Calculated properties

DFT (PBEsol) predicts that a sheet of In4Te3S (remark: doubtful) has an ionization energy of 5.15 eV.
MS2 gives the (11-20) surface of SnGeSeTe [R3m] (6.3 Å film) an ionization energy of 4.80 eV.